First-principles data

With MACE-MPA-0 (machine-learned potential), we obtain for NbScSi2 (Pmc2_1, orthorhombic) a formation energy of -0.70 eV/atom. With r²SCAN, we obtain for FeRuZnGe (I4/mmm) (remark: doubtful: it includes the strain energy of another functional's geometry) a formation energy of 0.04 eV/atom. Calculations on 2H-vanadium disulfide with PBE+D3(BJ) yield a formation energy of -0.99 eV/atom. Calculations on Li3PSe2S2 (Fmm2, orthorhombic) with PBE+D4 yield a formation energy of -0.86 eV/atom. Calculations on GaTa2Sc2As (F222, orthorhombic) with r²SCAN yield a formation energy of -0.60 eV/atom. Calculations on TiNbCN (R3m) with GGA-PBE (remark: doubtful: it includes the strain energy of another functional's geometry) yield a formation energy of -1.10 eV/atom. With LDA, we obtain for an ultrathin sheet of SnTaSe4 (P2/m, monoclinic) (number of layers: 1) (remark: doubtful: it includes the strain energy of another functional's geometry) a formation energy of -0.46 eV/atom. With GGA-PBEsol, we obtain for Ag2La (Fd-3m, cubic) a formation energy of -0.18 eV/atom. Calculations on thortveitite (scandium disilicate) with MS2 (remark: doubtful: it includes the strain energy of another functional's geometry) yield a formation energy of -3.34 eV/atom. Calculations on ordered Co3NiSi1.5Ge0.5 (Pm, monoclinic) with r²SCAN yield a formation energy of -0.31 eV/atom. Calculations on BaSrF2ClI (Pm) with GGA-PBEsol yield a formation energy of -3.14 eV/atom. Calculations on Pb7S6Se (C2/m, monoclinic) with r2SCAN+rVV10 yield a formation energy of -0.73 eV/atom. With SevenNet-l3i5 (machine-learned potential), we obtain for Al2ScYO6 (R32, rhombohedral) a formation energy of -3.21 eV/atom. With r²SCAN, we obtain for NiTiSi (P-62m, hexagonal) a formation energy of -0.72 eV/atom. With optB88-vdW, we obtain for Nb6Si2CN3 (Amm2, orthorhombic) (remark: doubtful: it includes the strain energy of another functional's geometry) a formation energy of -0.47 eV/atom. Calculations on an ultrathin sheet of NbBiS2Se2 (Pm, monoclinic) (number of layers: 1) with PBE+D3(BJ) yield a formation energy of -0.51 eV/atom.